DFT results

| Crystal | Symmetry | Functional | Remark | net spin moment [μ_B/atom] |
|---|---|---|---|---|
| BeZn$_3$Se$_4$ | No. 121 | r2SCAN | - | 0.00 |
| AuLa$_4$Cl$_3$ | No. 166 | r2SCAN+rVV10 | - | 0.00 |
| V$_{16}$PSe$_{15}$ | No. 8 | r2SCAN | - | 0.00 |
| VSe$_2$ | No. 194 | rev-vdW-DF2 | the magnetic order is undecided | 0.00 |
| GaSc$_3$C$_3$ | No. 51 | r2SCAN+rVV10 | - | 0.00 |
| CuPd$_3$Ca$_4$ | No. 25 | revTPSS | - | 0.00 |
| Ti$_6$C$_2$N | No. 12 | r2SCAN | the magnetic order is undecided | 0.03 |
| AuRh$_2$Hf | No. 225 | r2SCAN | - | 0.00 |
| Be16SnSi15As32 | I-4 | r2SCANh | - | 0.00 |
| CrSnSbO6 | P42nm | HSE06 | the magnetic order is undecided | 0.00 |
| W$_5$B$_{18}$P | No. 156 | r2SCAN | - | 0.00 |
| CuCa$_2$O$_3$ | No. 71 | r2SCAN | - | 0.00 |
| Rh$_3$Cr$_2$ | No. 139 | r2SCAN | - | 0.00 |
| AuNaTe | No. 194 | HSEsol | - | 0.00 |
| Rh$_2$Ni$_3$ | No. 166 | r2SCAN | - | 0.77 |
| Ir$_2$Fe$_3$ | No. 139 | r2SCAN | - | 1.44 |
| Cu$_3$Y$_2$ | No. 64 | r2SCAN | - | 0.00 |
| Al$_4$In$_4$Cu$_8$Te$_{15}$Se | No. 1 | HSEsol | - | 0.00 |
| Cs3PbSb3 | Cm | r2SCAN+rVV10 | - | 0.00 |
| V$_3$ZrO$_9$ | No. 9 | HSE06 | the magnetic order is undecided | 0.08 |
| RbCuPtSe5 | P21/m | r2SCAN+rVV10 | - | 0.00 |
| Mn3Ni9Ga4 | P4/mmm | r2SCAN | - | 0.95 |
| Dion–Jacobson Ta$_3$Ca$_2$RbO$_{10}$ | - | r2SCAN | - | 0.00 |
| YPdZn | Pnma | r2SCAN | - | 0.00 |
| HfYF$_7$ | No. 4 | r2SCAN | - | 0.00 |
| SnLu$_3$O | No. 221 | r2SCAN | the magnetic order is undecided | 0.09 |
| low-temperature Ag$_7$PS$_6$ argyrodite | - | r2SCAN | - | 0.00 |
| Zn$_4$TeSe$_3$ | No. 25 | HSE06+D3 | - | 0.00 |
| W$_4$Zr$_9$B | No. 194 | r2SCAN | - | 0.00 |
| ScCrTeO6 | P321 | r2SCAN+U | the magnetic order is undecided | 0.11 |
| Ca$_5$SrO$_6$ | No. 12 | r2SCAN | - | 0.00 |
| Ir$_3$Pu$_5$ | No. 140 | r2SCAN | - | 0.00 |